DFT results

r²SCAN+rVV10 predicts that a Ru self-adatom on Ru(0001) with 25 at.% Zn in the outermost layer (remark: this method missed its lab check on metal adatoms; the slab's magnetism may be an artefact; the added element's arrangement is assumed) has an adsorption energy referenced to the isolated gas-phase atom (negative if bound) of -5.350 eV.
RPBE predicts that a single Ru adatom on the W_0.75Ta_0.25 top layer of W(110) (remark: the same calculation in r2SCAN+rVV10 missed its lab check on metal adatoms; the added element's arrangement is assumed) has an adsorption energy referenced to the isolated gas-phase atom (negative if bound) of -6.266 eV.
rev-vdW-DF2 predicts that Mn_1 on monolayer MoS2 (remark: the same calculation in r2SCAN+rVV10 missed its lab check on metal adatoms; functionals disagree on its spin) has an adsorption energy referenced to the isolated gas-phase atom (negative if bound) of -1.152 eV.
DFT-PBEsol gives a single W adatom on Mo(110) with Si in a quarter of its top layer (remark: the same calculation in r2SCAN+rVV10 missed its lab check on metal adatoms; the added element's arrangement is assumed) an adsorption energy referenced to the isolated gas-phase atom (negative if bound) of -6.942 eV.
RPBE predicts that Ti/Cu(111) (single adatom, 1.5% biaxial tensile strain) (remark: the same calculation in r2SCAN+rVV10 missed its lab check on metal adatoms) has an adsorption energy referenced to the isolated gas-phase atom (negative if bound) of -2.930 eV.
r²SCAN+rVV10 gives a single Cu adatom on bare TiN(111), ending in Ti (remark: this method missed its lab check on metal adatoms; the slab's magnetism may be an artefact) an adsorption energy referenced to the isolated gas-phase atom (negative if bound) of -3.817 eV.
r²SCAN+rVV10 gives a single Mo adatom on monolayer 1T-SnS2 (remark: this method missed its lab check on metal adatoms; may depend on the cell and k-mesh; functionals disagree on its spin) an adsorption energy referenced to the isolated gas-phase atom (negative if bound) of -3.781 eV.
r²SCAN+rVV10 gives an isolated W adatom on the clean (010) surface of NiSi (space group Pnma, shortest axis b) (remark: this method missed its lab check on metal adatoms; the thin slab distorts; the surface is metastable, as it has a lower form) an adsorption energy referenced to the isolated gas-phase atom (negative if bound) of -6.832 eV.
RPBE gives a single ruthenium atom on the (100) face of niobium (remark: the same calculation in r2SCAN+rVV10 missed its lab check on metal adatoms) an adsorption energy referenced to the isolated gas-phase atom (negative if bound) of -6.886 eV.
rev-vdW-DF2 gives a single Mo atom adsorbed on clean ZrN(100) (remark: the same calculation in r2SCAN+rVV10 missed its lab check on metal adatoms; the program warned about an electronic state) an adsorption energy referenced to the isolated gas-phase atom (negative if bound) of -3.436 eV.
RPBE gives a single aluminum atom on the (111) face of iridium (remark: the same calculation in r2SCAN+rVV10 missed its lab check on metal adatoms) an adsorption energy referenced to the isolated gas-phase atom (negative if bound) of -3.942 eV.
DFT-PBEsol gives a single copper adatom on the fluorine-terminated (111) surface of silicon (one fluorine atom per top-layer atom) (remark: the same calculation in r2SCAN+rVV10 missed its lab check on metal adatoms; the adatom is metastable, as it's lower once it enters or rearranges the surface; an idealized termination) an adsorption energy referenced to the isolated gas-phase atom (negative if bound) of -1.318 eV.